Simulation summary

When hexagonal SrO (P6$_3$/mmc) is calculated with PBEsol's harmonic phonons, and in part a learned potential's expansion of a structure that it relaxed and DFT didn't, the zero-point renormalization of the band gap is -356 meV, the total band-gap renormalisation at room temperature including zero-point motion is -412 meV and the dE_g/dT near 300 K is -0.466 meV/K.